Within HSE06 (relaxed in HSE06), a-Ga<sub>2</sub>O<sub>3</sub> containing one V_O (31 sites able to capture electrons sampled, E<sub>F</sub> − E<sub>CBM</sub> = 0) (remark: a learned potential made the glass; not checked against measurements) is found to have a site fraction with stable q = +2 of 6 %.

Within DD-PBE0, oxygen vacancy, amorphous InGaZnO<sub>4</sub>, 3 K/ps cooling (31 sites able to capture electrons sampled, E<sub>F</sub> − E<sub>CBM</sub> = 0) (remark: a learned potential made the glass; not checked against measurements) is found to have a site fraction with stable q = +2 of 23 %.

oxygen vacancy in amorphous Al–Sn–Zn–O (Al:Sn:Zn = 1:2:4) (12 sites able to capture electrons sampled, E<sub>F</sub> − E<sub>CBM</sub> = 0) was studied in r2SCAN meta-GGA (remark: a learned potential made the glass; not checked against measurements), where its site fraction with stable q = +2 equals 50 % and its site fraction with stable q = 0 equals 50 %.

an O vacancy in amorphous Sn-Zn oxide (Sn:Zn = 2:1) (12 sampled sites that can trap electrons, Fermi level at the conduction band minimum) was studied in r2SCAN meta-GGA (remark: a learned potential made the glass; not checked against measurements), where its site fraction with stable q = +2 equals 92 % and its site fraction with stable q = 0 equals 8 %.

vacant O site in amorphous In–Ta oxide (In:Ta = 5:1) (11 sites able to capture electrons sampled, E<sub>F</sub> − E<sub>CBM</sub> = 0) was studied in DD-PBE0 (remark: a learned potential made the glass; not checked against measurements; single trapped electrons weren't searched, and may be lower in hybrids), where its site fraction with stable q = +2 equals 55 % and its site fraction with stable q = 0 equals 45 %.